{"formula": "Rb2Ge2O3", "sg": "R-3m", "xc": "TASK", "calculated difference between the minimum direct gap and the fundamental gap with the TASK functional [eV]": 0.00}
{"formula": "RaBa2SrCe4As8", "sg": "C2/m", "xc": "DFT-r2SCAN", "B0 [GPa]": 56}
{"formula": "HgZnTe2", "sg": "Pna21", "xc": "DFT-HSE06", "calculated bandgap energy [eV]": 1.0}
{"formula": "HgAl2SiAs4", "sg": "Pmn21", "xc": "DFT-HSE06", "mean atomic volume [Å^3/atom]": 23}